Calculated properties

- Ni6Al7In2 (R3): LDA (remark: doubtful: it includes the strain energy of another functional's geometry) ΔHf -0.50 eV/atom
- GaIn2N3 (P3m1), neutral In vacancy (site 1 of 4), 36-atom cell, from the pure elements: PET-OMat-S (machine-learned potential) E_f 5.72 eV
- Ga2NbV5 (P-4m2): BLYP (remark: doubtful: it includes the strain energy of another functional's geometry) ΔHf -0.08 eV/atom
- CuSnO2 (P4mm), sheet, 2 layers: LDA (remark: doubtful) near-Fermi-level density of states (DOS, window half-width ≈ 0.2 eV) 0.439 states/eV per atom
- akimotoite (magnesium metasilicate), (0001) face, 4.6 Å film: PBEsol (remark: doubtful: it includes the strain energy of another functional's geometry) surface energy σ 1.12 J m-2
- Al2AsGa4N3P2 (C2): PET-OMAD-S (machine-learned potential) bulk elastic modulus 115 GPa
- elemental silicon (Si), (110) face, 7.7 Å film, hydrogen-capped: LDA VBM depth below vacuum 4.88 eV
- ordered Ge0.1Si0.9 (Cm), substitutional P impurity at the Si site (site 3 of 9), 1 in 27: TPSS (remark: doubtful: it includes the strain energy of another functional's geometry) ΔE_sub 0.37 eV
- Ge2Ni2Y (I4/mmm): PBE lattice parameter along the a axis 4.073 Å, unit-cell edge length c 9.816 Å, crystal density 7.170 g/cc, average nearest-neighbor distance 2.516 Å, smallest interatomic separation 2.358 Å; vs lab value: a = 4.042, c = 9.776 Å (ThCr2Si2 type)
- Co2HfSi2W (Pmc21): PBE near-Fermi-level density of states (DOS, window half-width ≈ 0.4 eV) 0.518 states/eV per atom
- ordered In0.5Ga0.5Sb (P3m1): PBEsol (remark: without LO-TO splitting) maximum zone-center phonon frequency (no LO-TO splitting) 207 cm^-1
- As3Br3Ca2Si2 (Cm): PET-OMAD-S (machine-learned potential) mean atomic volume 26.8 Å^3/atom
- SiO2 (Pna21), (010) surface, 10.6 Å film: SevenNet-l3i5+D3(BJ) (machine-learned potential) surface energy σ 2.04 J m-2; vs lab value: SiO2 (amorphous): mean surface energy 0.259 J/m² (296 K, heat of solution)
- CoMo2S4 (001) (C2/m), 10.8 Å film: r²SCAN surface energy σ 2.09 J m-2
- CuAl3 (Pm-3m), (111) surface, 9.0 Å film: WC (remark: doubtful: it includes the strain energy of another functional's geometry) surface energy σ 0.86 J m-2
- CdHgTe2 (P3m1), (11-20) surface, 4.6 Å film: PBE CBM depth below vacuum 3.26 eV